DFT results

orthorhombic Ba3Y2WO9 in Immm was studied in r²SCAN, where its number of 5p electrons per barium atom in filled states equals 5.9, its occupied Ba 5p band center relative to the valence band maximum equals -11.58 eV, its number of 4d electrons per yttrium atom in filled states equals 1.3, its occupied Y 4d band center relative to the valence band maximum equals -2.63 eV, its number of 5d electrons per tungsten atom in filled states equals 3.1 and its occupied W 5d band center relative to the valence band maximum equals -4.80 eV.
rhombohedral IrSe2F in R3m was studied in r2SCAN+rVV10, where its number of 5d electrons per iridium atom in filled states equals 7.7, its occupied Ir 5d band center relative to the valence band maximum equals -2.67 eV, its number of 4p electrons per selenium atom in filled states equals 3.8, its occupied Se 4p band center relative to the valence band maximum equals -3.60 eV, its number of 2p electrons per fluorine atom in filled states equals 5.4 and its occupied F 2p band center relative to the valence band maximum equals -5.19 eV.
monoclinic Nd2CoGe2 in C2/m was studied in r²SCAN, where its number of 5d electrons per neodymium atom in filled states equals 2.2, its centre of gravity of the occupied Nd 5d states with respect to the Fermi energy equals -2.04 eV, its number of 3d electrons per cobalt atom in filled states equals 7.8, its centre of gravity of the occupied Co 3d states with respect to the Fermi energy equals -2.22 eV, its number of 4s electrons per germanium atom in filled states equals 1.4 and its centre of gravity of the occupied Ge 4s states with respect to the Fermi energy equals -8.58 eV.
monoclinic BaSc2F8 in C2 was studied in r²SCAN, where its number of 5p electrons per barium atom in filled states equals 6.0, its occupied Ba 5p band center relative to the valence band maximum equals -8.33 eV, its number of 3d electrons per scandium atom in filled states equals 1.0, its occupied Sc 3d band center relative to the valence band maximum equals -2.21 eV, its number of 2p electrons per fluorine atom in filled states equals 5.6 and its occupied F 2p band center relative to the valence band maximum equals -1.42 eV.
tetragonal TlInF3 in I4/mmm was studied in r²SCAN, where its number of 6s electrons per thallium atom in filled states equals 1.8, its occupied Tl 6s band center relative to the valence band maximum equals -3.21 eV, its number of 6p electrons per thallium atom in filled states equals 0.5, its occupied Tl 6p band center relative to the valence band maximum equals -3.91 eV, its number of 5s electrons per indium atom in filled states equals 0.8 and its occupied In 5s band center relative to the valence band maximum equals -3.92 eV.
Within r²SCAN, orthorhombic Rh3Ir2Pt3 in Immm is found to have a number of 4d electrons per rhodium atom in filled states of 8.2, a centre of gravity of the occupied Rh 4d states with respect to the Fermi energy of -2.96 eV, a number of 5d electrons per iridium atom in filled states of 7.8, a centre of gravity of the occupied Ir 5d states with respect to the Fermi energy of -3.79 eV, a number of 5d electrons per platinum atom in filled states of 8.8 and a centre of gravity of the occupied Pt 5d states with respect to the Fermi energy of -4.00 eV.
trigonal CeNi(PO4)2 in P-3m1 was studied in r2SCAN+U, where its number of 5d electrons per cerium atom in filled states equals 1.3, its occupied Ce 5d band center relative to the valence band maximum equals -3.48 eV, its number of 4f electrons per cerium atom in filled states equals 0.8, its occupied Ce 4f band center relative to the valence band maximum equals -1.43 eV, its number of 3d electrons per nickel atom in filled states equals 8.1 and its occupied Ni 3d band center relative to the valence band maximum equals -2.11 eV.
Within r²SCAN, Pt3Ga5Ge in C2/c is found to have a number of 4s electrons per germanium atom in filled states of 1.4, a centre of gravity of the occupied Ge 4s states with respect to the Fermi energy of -8.87 eV, a number of 4p electrons per germanium atom in filled states of 2.6 and a centre of gravity of the occupied Ge 4p states with respect to the Fermi energy of -3.95 eV.
tetragonal Rh4AuZnGa2 in P4/mmm was studied in r²SCAN, where its number of 4s electrons per gallium atom in filled states equals 1.2, its centre of gravity of the occupied Ga 4s states with respect to the Fermi energy equals -7.11 eV, its number of 4p electrons per gallium atom in filled states equals 2.2 and its centre of gravity of the occupied Ga 4p states with respect to the Fermi energy equals -3.92 eV.
Within r²SCAN, orthorhombic CaCuScTe2Se in Cmcm is found to have a number of 5p electrons per tellurium atom in filled states of 4.9, an occupied Te 5p band center relative to the valence band maximum of -2.77 eV, a number of 4p electrons per selenium atom in filled states of 5.0 and an occupied Se 4p band center relative to the valence band maximum of -3.69 eV.
Within r²SCAN, Tl4P2O7 in C2/c is found to have a number of 6s electrons per thallium atom in filled states of 1.8, an occupied Tl 6s band center relative to the valence band maximum of -2.55 eV, a number of 6p electrons per thallium atom in filled states of 0.6, an occupied Tl 6p band center relative to the valence band maximum of -2.64 eV, a number of 3p electrons per phosphorus atom in filled states of 1.1 and an occupied P 3p band center relative to the valence band maximum of -5.21 eV.
trigonal CsCaSbI6 in P312 was studied in r2SCAN+rVV10, where its number of 5p electrons per cesium atom in filled states equals 6.0, its occupied Cs 5p band center relative to the valence band maximum equals -7.41 eV, its number of 5s electrons per antimony atom in filled states equals 2.0, its occupied Sb 5s band center relative to the valence band maximum equals -7.86 eV, its number of 5p electrons per antimony atom in filled states equals 2.4 and its number of 5p electrons per iodine atom in filled states equals 5.5.